- trigonal Hf2ZrTiSe8 (space group P-3m1), -2.4% biaxial strain in the (0001) plane: DFT (LDA) near-Fermi-level density of states (DOS, window half-width ≈ 0.4 eV) 0.234 states/eV per atom
- monoclinic ordered NiGe0.625Si0.375 (space group Pm), +3% shear strain between [100] and [010]: DFT (r2SCAN) near-Fermi-level density of states (DOS, window half-width ≈ 0.4 eV) 0.292 states/eV per atom
- monoclinic Ni4B3 (space group C2/c), +1% biaxial strain in the (100) plane: DFT-PBE near-Fermi-level density of states (DOS, window half-width ≈ 0.4 eV) 0.447 states/eV per atom, energy difference ΔE with respect to the unstrained lattice 1.593 meV/atom, mean biaxial stress (tension positive) 3.117 GPa
- tetragonal MoFe2Al (space group I4/mmm), +1.5% biaxial strain in the (001) plane: DFT (LDA) near-Fermi-level density of states (DOS, window half-width ≈ 0.4 eV) 0.794 states/eV per atom, maximum site-projected spin moment 0.844 μ_B
- trigonal Co2AuCu3Sn6 (space group P312): LAK near-Fermi-level density of states (DOS, window half-width ≈ 0.4 eV) 0.439 states/eV per atom
- orthorhombic NbW3S8 (space group Pmm2), -2.4% uniaxial strain along [001]: PBE+D3(BJ) near-Fermi-level density of states (DOS, window half-width ≈ 0.4 eV) 0.234 states/eV per atom, energy difference ΔE with respect to the unstrained lattice 7.542 meV/atom, uniaxial tensile stress (negative in compression) -5.642 GPa
- Hf3ZrNb2N6 (space group P3m1), +2.4% biaxial strain in the (0001) plane, other dimensions held: LAK near-Fermi-level density of states (DOS, window half-width ≈ 0.4 eV) 0.381 states/eV per atom
- Ta2W3Ge2Si8 (space group Fmm2), +3% biaxial strain in the (001) plane: optB88-vdW near-Fermi-level density of states (DOS, window half-width ≈ 0.4 eV) 0.264 states/eV per atom
- quadruple perovskite CaCu3Ti4O12, +1.5% biaxial strain in the (111) plane: DFT-PBEsol near-Fermi-level density of states (DOS, window half-width ≈ 0.4 eV) 0.168 states/eV per atom, spin polarization P close to the Fermi level 1.74 %, maximum site-projected spin moment 0.537 μ_B, energy difference ΔE with respect to the unstrained lattice 4.829 meV/atom, mean biaxial stress (tension positive) 5.368 GPa; vs observed: unstrained CaCu3Ti4O12 (perovskite-like, Im-3): ordered moment = 1 μB (powder, for Cu, neutron diffraction)
- orthorhombic PdNiGe (space group Pmn21): DFT-PBEsol near-Fermi-level density of states (DOS, window half-width ≈ 0.4 eV) 0.389 states/eV per atom
- orthorhombic Ta5V3N8 (space group Fmm2), +1.12% shear strain between [001] and [100]: DFT (LDA) near-Fermi-level density of states (DOS, window half-width ≈ 0.4 eV) 0.135 states/eV per atom
- monoclinic FeNiO2 (space group C2/m), +2% biaxial strain in the (100) plane, other dimensions held: revPBE (remark: doubtful) near-Fermi-level density of states (DOS, window half-width ≈ 0.4 eV) 0.807 states/eV per atom
- cubic NdNiO3 (space group Pm-3m): DFT-PBEsol (remark: not the ground state) near-Fermi-level density of states (DOS, window half-width ≈ 0.4 eV) 1.375 states/eV per atom, maximum site-projected spin moment 2.815 μ_B; vs observed: NdNiO3 (perovskite, Pnma): ordered moment = 2 μB (for Nd, 0.2 K, large-moment Nd site)
- monoclinic ordered PtS0.5Se1.5 (space group P21/m): DFT (LDA) near-Fermi-level density of states (DOS, window half-width ≈ 0.4 eV) 0.294 states/eV per atom, ΔE relative to the P2/m configuration -1.969 meV/atom
- tetragonal Be12Pt (space group I4/mmm), +1.5% uniaxial strain along [001]: AM05 near-Fermi-level density of states (DOS, window half-width ≈ 0.4 eV) 0.151 states/eV per atom, energy difference ΔE with respect to the unstrained lattice 1.827 meV/atom, uniaxial tensile stress (negative in compression) 4.641 GPa
- tetragonal Cu2NiO3 (space group P42/mmc), +2.4% uniaxial strain along [110], other dimensions held: MS2 near-Fermi-level density of states (DOS, window half-width ≈ 0.4 eV) 0.625 states/eV per atom